| crystal | case | theory | remark | result |
|---|---|---|---|---|
| [Cr(H₂O)₆]³⁺ + HO₂⁻ ⇌ [Cr(HO₂)(H₂O)₅]²⁺ + H₂O in water | ligand, in any protonation state: peroxide | PBE0-D3(BJ)/SMD//B3LYP-D4 with no outer waters | the same calculation in ωB97M-V/SMD missed its lab check; the method's mean absolute error on like measurements is 8.8 log units | log10 of the binding constant at 25 °C 23.8 |
| aqueous-phase conversion of [SnCl(H₂O)₅]³⁺ to [SnCl₂(H₂O)₄]²⁺ by coordination of Cl⁻ and loss of H₂O | - | ωB97M-V/C-PCM//B3LYP-D4 with no outer waters | the same calculation in ωB97M-V/SMD missed its lab check | log10 of the binding constant at 25 °C 22.2 |
| reaction [Cu(C₃H₄N₂)(H₂O)₂]⁺ + C₃H₄N₂ ⇌ [Cu(C₃H₄N₂)₂]⁺ + 2 H₂O in water | ligand, in any protonation state: imidazole | ωB97M-V/SMD//B3LYP-D4 with 12 explicit outer waters | this method missed its lab check; the method's mean absolute error on like measurements is 1.8 log units; a structure keeps a stray imaginary mode | log10 of the binding constant at 25 °C 5.5; standard Gibbs energy of reaction at 25 °C -31.6 kJ/mol |
| aqueous equilibrium [Ru(H2O)6]³⁺ + C6H6NO6³⁻ ⇌ [Ru(C6H6NO6)(H2O)2] + 4 H2O | ligand, in any protonation state: nitrilotriacetate | r²SCAN-D4/SMD//B3LYP-D4 with no outer waters | the same calculation in ωB97M-V/SMD missed its lab check; the method's mean absolute error on like measurements is 8.8 log units | log10 of the binding constant at 25 °C 58.6 |
| displacement of H₂O from [Au(H₂O)₄]³⁺ by C₆H₅N₃ to form [Au(C₆H₅N₃)(H₂O)₃]³⁺ in aqueous solution | ligand, in any protonation state: benzotriazole | PBE0-D3(BJ)/SMD//B3LYP-D4 with 12 explicit outer waters | the same calculation in ωB97M-V/SMD missed its lab check; the method's mean absolute error on like measurements is 2.2 log units | log10 of the binding constant at 25 °C 7.1 |
| addition of one C₃H₃N₂⁻ ligand to [Cu(H₂O)₄]⁺ in water to form neutral [Cu(C₃H₄N₂)(OH)] with loss of 3 H₂O | ligand, in any protonation state: pyrazole | ωB97M-V/SMD//B3LYP-D4 with no outer waters | this method missed its lab check; the method's mean absolute error on like measurements is 8.1 log units | log10 of the binding constant at 25 °C 18.3; standard Gibbs energy of reaction at 25 °C -104.6 kJ/mol |
| formation of [Fe(CN)₂(H₂O)₄]⁺ from [Fe(CN)(H₂O)₅]²⁺ and CN⁻ with release of H₂O in aqueous solution | ligand, in any protonation state: cyanide | PBE0-D3(BJ)/SMD//B3LYP-D4 with no outer waters | the same calculation in ωB97M-V/SMD missed its lab check; the method's mean absolute error on like measurements is 8.8 log units | log10 of the binding constant at 25 °C 13.5 |
| aqueous-phase complexation of [InCl₄(H₂O)₂]⁻ with Cl⁻ yielding [InCl₅(H₂O)]²⁻ and H₂O | - | ωB97M-V/SMD//B3LYP-D4 with 12 explicit outer waters plus a DLPNO-CCSD(T) correction found without them | the same calculation in ωB97M-V/SMD missed its lab check; the method's mean absolute error on like measurements is 2.3 log units | log10 of the binding constant at 25 °C -5.4 |
| aqueous equilibrium [Au(H2O)2]⁺ + SO3²⁻ ⇌ [Au(SO3)(H2O)]⁻ + H2O | ligand, in any protonation state: sulfite | r²SCAN-D4/SMD//B3LYP-D4 with 12 explicit outer waters | the same calculation in ωB97M-V/SMD missed its lab check; the method's mean absolute error on like measurements is 1.9 log units | log10 of the binding constant at 25 °C 19.5 |
| reaction of [Pb(H₂O)₆]²⁺ with C₂O₄²⁻ in water to give [Pb(C₂O₄)(H₂O)₃] and 3 H₂O | ligand, in any protonation state: oxalate | r²SCAN-D4/SMD//B3LYP-D4 with 12 explicit outer waters | the same calculation in ωB97M-V/SMD missed its lab check; the method's mean absolute error on like measurements is 1.9 log units | log10 of the binding constant at 25 °C 8.1 |
| substitution of F⁻ for H₂O in [CoF₂(H₂O)₄]⁺ to form [CoF₃(H₂O)₃] in aqueous solution | - | ωB97M-V/SMD//B3LYP-D4 with 12 explicit outer waters | this method missed its lab check; the method's mean absolute error on like measurements is 1.8 log units | log10 of the binding constant at 25 °C 2.3; standard Gibbs energy of reaction at 25 °C -13.0 kJ/mol |
| the aqueous equilibrium [Ru(H2O)6]³⁺ + C2O4²⁻ ⇌ [Ru(C2O4)(H2O)4]⁺ + 2 H2O | ligand, in any protonation state: oxalate | ωB97M-V/C-PCM//B3LYP-D4 with no outer waters | the same calculation in ωB97M-V/SMD missed its lab check | log10 of the binding constant at 25 °C 40.3 |
| reaction of [Zn(H₂O)₆]²⁺ with C₃H₄N₂ in water to give [Zn(C₃H₄N₂)(H₂O)₅]²⁺ and H₂O | ligand, in any protonation state: pyrazole | ωB97M-V/SMD//B3LYP-D4 with no outer waters | this method missed its lab check; the method's mean absolute error on like measurements is 8.1 log units | log10 of the binding constant at 25 °C 1.8; standard Gibbs energy of reaction at 25 °C -10.0 kJ/mol |
| aqueous ligand exchange [La(H₂O)₉]³⁺ + C₂H₆O₇P₂²⁻ → [La(C₂H₆O₇P₂)(H₂O)₆]⁺ + 3 H₂O | ligand, in any protonation state: 1-hydroxyethane-1,1-diphosphonate | r²SCAN-D4/SMD//B3LYP-D4 with no outer waters | the same calculation in ωB97M-V/SMD missed its lab check; the method's mean absolute error on like measurements is 8.8 log units | log10 of the binding constant at 25 °C 13.2 |
| formation of [Co(CH₃O₃S)(H₂O)₅]⁺ from [Co(H₂O)₆]²⁺ and CH₃O₃S⁻ with release of H₂O in aqueous solution | ligand, in any protonation state: methanesulfonate | ωB97M-V/SMD//B3LYP-D4 with no outer waters | this method missed its lab check; the method's mean absolute error on like measurements is 8.1 log units | log10 of the binding constant at 25 °C 2.4; standard Gibbs energy of reaction at 25 °C -13.9 kJ/mol |
| formation of [Al(H₃SiO₄)₂(H₂O)₄]⁺ from [Al(H₃SiO₄)(H₂O)₅]²⁺ and H₃SiO₄⁻ with release of H₂O in aqueous solution | ligand, in any protonation state: silicate | DLPNO-CCSD(T)/CBS//B3LYP-D4 plus ωB97M-V/SMD solvation with no outer waters | the same calculation in ωB97M-V/SMD missed its lab check; the method's mean absolute error on like measurements is 9.5 log units | log10 of the binding constant at 25 °C 17.2 |